At the PBEsol+DMFT at 600 K level, Cr2TeO6 in P42/mnm shows a share of the density of states projected onto magnetic ions at the poorer gap edge in dynamical mean-field theory (0 if there is no gap or a wide band sets it) of 51 % and a mean long-time local moment on chromium in dynamical mean-field theory of 2.9 μ_B.
According to DFT (r2SCAN), Mn2NF in Cm has an average volume per atom of 12.3 Å³ per atom.
At the DFT (r2SCAN) level, orthorhombic NiPt(CN)4 in Cmmm shows a theoretical E_g (direct) of 2.35 eV.
At the r²SCAN+U level, BaGdMoO4 in Cmcm shows a ferromagnetic stabilization energy relative to the lowest competing magnetic order of -120 meV per magnetic atom.
According to DFT (r2SCAN), MgCu3Au6 in P4/mmm has a net magnetic moment μ of 0.00 μB per atom.
At the r²SCAN+U+rVV10 level, hexagonal FrCrF4 in P-62m shows a crystallographic density D_x of 5.57 g/cm³ and a signed distance to the hull of all other phases (positive above) of -31 meV/atom.
According to DFT (r2SCAN), tetragonal Ce2Tl3 in P4/mbm has a crystallographic density D_x of 9.72 g/cm³ and a cohesive energy E_c of 3.18 eV/atom.
At the DD-r²SCANH with spin-orbit coupling level, cubic Cs2InGaBr6 in Fm-3m shows a theoretical E_gap of 0.77 eV.
At the DFT (r2SCAN) level, tetragonal NaFeO2 in I-42d shows a max. AM spin splitting of 0.10 eV and an energy of the lowest non-altermagnetic order relative to the lowest altermagnetic order of 89.9 meV per magnetic atom.
According to r²SCAN+rVV10, monoclinic Zr2TiCl6 in Cm has an average volume per atom of 20.7 Å³ per atom.
According to DFT (r2SCAN), hexagonal CeIrGa in P-62m has an average volume per atom of 19.5 Å³ per atom.
At the r²SCAN+U level, K2NaNi3O6 in P2/m shows a crystallographic density D_x of 3.94 g/cm³ and a signed distance to the hull of all other phases (positive above) of 76 meV/atom.
According to r²SCAN+rVV10, rhombohedral Rb3Cu3Bi2 in R-3m has a crystallographic density D_x of 5.74 g/cm³ and a cohesive energy E_c of 2.63 eV/atom.
According to r²SCAN+rVV10, tetragonal LiAlC in P4/nmm has a theoretical E_gap of 1.92 eV.
At the DFT (r2SCAN) level, cubic perovskite RbPbBr3 shows an average volume per atom of 41.5 Å³ per atom.
According to r²SCAN+rVV10, monoclinic Ba2CuO2I2 in P2_1/m has a site magnetic moment (max.) of 0.49 μ_B, a magnetic polarization J of 0.00 T and a ferromagnetic stabilization energy relative to the lowest competing magnetic order of -90 meV per magnetic atom.